DFT results

Formula; Space group; Theory; Remark; Hole mass (harmonic mean over directions) [m_e]
Ba3PtO4; I4/mmm; DFT (PBEsol); doubtful; 2.695
ordered CsNa0.5Li0.5ZnSe2; #21; WC; -; 0.557
BeSiAs2; #33; PBEsol+D3(BJ); -; 0.278
BaMgBiF; P4/nmm; r2SCAN meta-GGA; doubtful; 0.394